Computed values

gaseous ClO2F⁺ (doublet, in loosely held pieces, cation of: fluorodioxochlorine) was studied in ωB97X-D3(BJ), where its Hirshfeld charge of the chlorine atom equals 0.85 e, its charge on each oxygen atom by Hirshfeld partitioning equals 0.04 e, its Hirshfeld charge of the fluorine atom equals 0.06 e, its spin population (Hirshfeld) of the chlorine atom equals 0.00, its Hirshfeld spin population on each O atom equals 0.00 and its spin population (Hirshfeld) of the fluorine atom equals 1.00.
Ta(CH3O)3 adspecies on the Si termination of TaSi2(10-12) was studied in r²SCAN+rVV10//rev-vdW-DF2 (remark: the same calculation in rev-vdW-DF2 missed its lab check; the surface itself rearranges), where its formation energy referenced to solid Ta and gas-phase CH4, H2O and H2 equals -0.33 eV.
Within LC-ωPBE-D3(BJ)/SMD//B3LYP-D4, the aqueous oxidation of the Si-Si bond of Si(AsH2)(SiH3)(OH)-SiH3 (a cluster model of silicon with arsenic) by HO2⁻ (reactants plus 3 explicit H2O, etchant conc. 1 M, multistep oxidative route) (remark: this method missed its lab check) is found to have a Δ‡G at 25 °C (greatest increase from the reactants or any preceding local minimum) of 50.5 kJ/mol and a log10 of the pseudo-first-order Eyring rate constant per bond in s⁻¹ at 25 °C and 1 mol/L etchant of 3.9.
Within RPBE, interstitial F in Mo3Al (Pm-3n) (remark: not checked against measurements) is found to have a ΔEf relative to the most stable F site (Mo-rich limit set by E_f = 0 for a native defect) of 0.50 eV, a ΔEf relative to the most stable F site (Al-rich limit set by E_f = 0 for a native defect) of 0.37 eV and a formation energy above that of the most favorable F site, for chemical potentials at the middle of their allowed range of 0.06 eV.